[DD-RSH-CAM] wurtzite beryllium oxide (#186), Ar in an interstitial position (Ar_i): distance from the Ar atom to its nearest neighbour, Be (charge 0) = 1.81 Å, distance from the Ar atom to its nearest neighbour, Be (charge -2) = 2.00 Å, distance from the Ar atom to its nearest neighbour, Be (charge -4) = 1.86 Å